Ba2OTe (space group R-3m)
functional: r2SCAN+rVV10
E_form: -2.3 eV per atom

Hf2S (space group P-3m1)
functional: r2SCAN
E_form: -1.1 eV per atom

ordered CuGa0.5Al0.5Se2 (space group I-4)
functional: r2SCAN+rVV10
E_form: -0.6 eV per atom

Li2GeTeO6 (space group R3)
functional: r2SCAN
E_form: -1.7 eV per atom